Q: What does HSE06 ΔSCF on r2SCAN+rVV10 geometries give for a surface Ge atom (bonded to 3 Ge, and to S of the adsorbate; 0.6 Å below the adsorbate-free surface's top heavy atom) beside intact adsorbed BuSH on p(2×2) asymmetric-dimer reconstruction of clean Ge(100) (θ = 0.78 nm⁻²) (remark: its lab check passed, but had no case like this; a 3p hole stands in for the 3d one)?
A: The E$_{B}$(Ge 3d5/2) (adsorbate-free surface E$_{vac}$ = 0, calibrated to one experimental line) is 34.20 eV and the XPS chemical shift of Ge 3d5/2 from the substrate component is 0.38 eV.